Compound  Space group  Method  Average bond length from Nb to its 4 closest atoms [angstrom]
titanium niobium carbide Ti2Nb2C3  C2/m  DFT (r2SCAN)  2.173